| compound | symmetry | system | method | remark | result |
|---|---|---|---|---|---|
| bond-switch-generated a-SiO2 of normal density | - | one N2 molecule | r2SCAN on r2SCAN+rVV10 geometries | the same calculation in r2SCAN+rVV10 missed its lab check on average over such films; the glass is a bond-switching model; in some cells the top is approximate, as no saddle converged | activation energy for permeation, from the gas phase to the top of the easiest path through the glass (median of 5 cells) 0.99 eV; 5-cell median of the bottleneck energy on the easiest diffusion path through the glass, relative to the most stable site 1.01 eV |
| freestanding (01-12)-oriented α-Ga2O3 (corundum structure, R-3c) film 7 cation layers thick | - | indexing cell: 5.0 × 5.0 × 13.4 Å, adsorbates: none | r2SCAN+rVV10 | not checked against measurements | average bond length in cation layer 7 from the surface with the higher vacuum level 1.941 Å |
| amorphous InGaZnO4 | - | O atom (bonded to 2 Ga and 1 Zn; 3.32 Å from the defect) at interstitial H (charge +1; as a hydroxyl; nearest metals Zn at 2.3 Å, In at 2.5 Å, Zn at 2.6 Å, Ga at 2.6 Å and Zn at 2.8 Å) | DFT-r2SCAN | not checked against measurements; a learned potential made the glass; without the cell's charged background, about 0.2 eV higher per unit of positive charge; with the core hole its sign may differ | initial-state chemical shift of the O 1s binding energy from its mean in the defect-free film -0.06 eV; initial-state O 1s core-level shift (CLS) from the same atom's binding energy in the pristine structure -0.04 eV |
| adsorbed F atom on NiAl(110) with mixed Al–Ni termination | - | - | r2SCAN+rVV10//rev-vdW-DF2 | the same calculation in rev-vdW-DF2 missed its lab check | adsorption energy (negative values indicate binding) -4.67 eV; formation energy (reference species: HF(g), H2(g)) -1.00 eV |
| a 6-atom Ag cluster on bare θ-TaN(0001), ending in Ta | - | unreacted with the surface | RPBE | the same calculation in r2SCAN+rVV10 missed its lab check | energy of the heaped or upright form less the flat-lying form 0.69 eV |
| star-C4 adsorbed on Si-terminated tetragonal WSi2(112) | - | star-C4: three bare carbon atoms around a fourth | rev-vdW-DF2 | the surface itself rearranges | minimum bond length from adsorbed-species carbon to surface silicon 1.86 Å; minimum bond length from adsorbed-species carbon to surface tungsten 2.15 Å; d_max(C-C) within the adsorbate 1.50 Å |
| Si2H6* + F* -> SiH3SiH2* + HF* step on the Si-terminated C54-TiSi2(111) slab | - | - | rev-vdW-DF2 | not checked against measurements | energy change of the surface reaction, each species adsorbed on its own 0.86 eV |
| bare Ru(0001) | - | surface Ru atom (bonded to 9 Ru, and to N and C of the adsorbate; 0.1 Å above the adsorbate-free surface's top heavy atom) beside intact adsorbed imidazole, coverage 0.99 per nm² | r2SCAN+rVV10 | - | smallest bonded Ru–Ru distance 2.64 Å; d_max(Ru–Ru) 2.76 Å; surface–adsorbate Ru–N bond length 2.14 Å; surface–adsorbate Ru–C bond length 2.25 Å |
| elementary step Sc(cyclo[CCHCHCHCH])* → Sc* + cyclo[CCHCHCHCH]* over Al3Sc(111) with mixed Al/Sc termination | - | - | harmonic transition-state theory on optB88-vdW//rev-vdW-DF2 | the same calculation in rev-vdW-DF2 missed its lab check on barriers; the saddle has no imaginary mode on a rigid slab; the program warned about an electronic state; a much lower path may exist; DFT didn't follow the whole path | log10 of the forward rate coefficient in s⁻¹ at 200 °C -5.8; log10 of the forward rate coefficient in s⁻¹ at 300 °C -2.5; log10 of the forward rate coefficient in s⁻¹ at 400 °C -0.2; log10 of the reverse rate coefficient in s⁻¹ per surface site at 300 °C, for unit coverages of the reacting species 8.0 |
| Ti2CN | I4_1/amd | silicon on the nitrogen site, ordered alloy | DFT-r2SCAN | not checked against measurements | solution energy of Si relative to bulk Si and N2 6.41 eV |
| C | Fd-3m | substitutional molybdenum dopant, neutral defect with 2 unpaired electrons | DFT-HSE06 | from a small supercell, whose images affect the defect strongly | Mo–C interatomic distance (4 closest C neighbours) 1.85 Å; k_stretch(Mo–C) for the 4 nearest C atoms 32.3 eV/Å² |
| gaseous LuBr⁻ | - | doublet, anion of: lutetium monobromide | ωB97X-D3(BJ) | more diffuse functions might bind the anion more | distance between Lu and Br 2.585 Å |
| dissociative ionization of gas-phase MoCl(CO)5 by electron impact to give Mo(CO)5⁺ + Cl + 2e⁻ | - | - | B2GP-PLYP-D3(BJ)//ωB97X-D3(BJ) | not checked against measurements | 0 K thermochemical threshold energy 10.88 eV |
| gaseous RuCl2⁺ | - | quartet, cation of: ruthenium dichloride | ωB97X-D3(BJ) | - | zero point energy (ZPE) 0.067 eV |
| dissociative electron attachment to gas-phase GaCl2(NSi2H6) forming NSi2H6⁻ and GaCl2 | - | - | PBE0-D3(BJ)//ωB97X-D3(BJ) | not checked against measurements | 0 K thermochemical threshold energy 0.90 eV |
| gas-phase reaction SnCl3(OEt) → SnCl2(OEt) + Cl | - | - | a collision-limit estimate on ωB97M-V//PBE0-D3(BJ) | not checked against measurements | log₁₀ of the upper-bound high-pressure-limit rate coefficient in s⁻¹ at 200 °C -21.8; log₁₀ of the upper-bound high-pressure-limit rate coefficient in s⁻¹ at 300 °C -15.0; log₁₀ of the upper-bound high-pressure-limit rate coefficient in s⁻¹ at 400 °C -10.2 |
| ionizing electron–C2F5 collision producing CF3 + CF2⁺ + 2e in the gas phase | - | parent molecule: pentafluoroethyl radical | PBE0-D3(BJ)//ωB97X-D3(BJ) | not checked against measurements | 0 K thermochemical threshold energy 13.70 eV |
| amorphous oxide with a metal composition of In:Ga:Zn = 3:1:1 | - | In atom (bonded to 6 O; to 5 O without the defect; 3.44 Å from the defect) at an O vacancy (charge 0; the missing O was bonded to 2 In and 1 Zn; nearest metals In at 1.7 Å, Zn at 1.8 Å, In at 1.9 Å, In at 3.3 Å and Zn at 3.3 Å) | LAK on r2SCAN geometries | such values missed their lab check, which had only other elements; a learned potential made the glass; it may ionize in a larger cell; includes a lasting rearrangement of the glass; the sign means little, as η is near 1 | ¹¹⁵In quadrupolar coupling constant C_Q 186 MHz |
| amorphous oxide with a metal composition of In:Ga:Zn = 2:2:1 | - | O atom (bonded to 2 In and 1 Ga; to 2 In and 2 Ga without the defect; 2.96 Å from the defect) at interstitial H (charge +1; as a hydroxyl; nearest metals In at 2.4 Å, In at 2.6 Å, Ga at 2.7 Å, In at 3.1 Å and In at 3.3 Å) | HSE06 on r2SCAN geometries | such values missed their lab check; a learned potential made the glass; includes a lasting rearrangement of the glass | oxygen-17 quadrupolar coupling C_Q -4.54 MHz |
| inward diffusion of O at the Ni-terminated δ-Ni2Si(100) surface | - | axes b < a < c, the most weakly bound atom of an adsorbed layer of 9.6 O atoms/nm² (5 per cell), with the others left on the surface, from its most stable site on the surface to that up to 2.15 Å deep | rev-vdW-DF2 | not checked against measurements; metastable, as a structure with another adatom moved lies lower; magnetic, but relaxed without spin; the saddle leads to a state with another adatom moved | pre-exp. factor (300 °C) 5.5e+12 s⁻¹ |
| nonpolar o-HfO2 (Pbcn) with a cation-site Si fraction of 3.12% and uncompensated vacancies on 3.12% of the O sites | - | zero stress, one Hf31SiO62 special quasirandom structure (SQS) | r2SCAN+rVV10 | not checked against measurements | energy difference from the polar Pca2_1 phase, E − E(Pca2_1) 74.4 meV per formula unit |
| pristine Cu(111) | - | reaction [CH2S]H* + RuO4 → [CH2S]ORuO2(OH)* at a full inhibitor layer of methanethiol (bound by MeSH → CH3S* + ½ H2; 6.1 per nm²), A = 1.48 nm² per cell | rev-vdW-DF2//r2SCAN+rVV10 | not checked against measurements; the adsorbed precursor is ionized, so this holds only at about one per cell | ΔE‡ (from the adsorbed state) 1.06 eV |
| HfO2 | P2_1/c | baddeleyite-type, a < b < c setting, β = 100°, [100] compression with zero transverse and shear stresses | DFT-r2SCAN | - | lateral strain ε_lat normal to the plane containing the load axis and [010] at 12% longitudinal compressive strain 1.9 %; lateral strain ε_lat normal to the plane containing the load axis and [010] at 14% longitudinal compressive strain 2.7 % |
| elementary step *SiI3OC(CH3)(CHC(CH3)(O)) → *SiI2OC(CH3)(CHC(CH3)(O)) + *I on the Si termination of IrSi(011) (cell axes b < a < c) | - | - | r2SCAN+rVV10//rev-vdW-DF2 | the same calculation in rev-vdW-DF2 missed its lab check; the barrier may be too low, as DFT didn't follow the whole path | energy of the activated complex relative to the reactant in the gas phase -2.38 eV |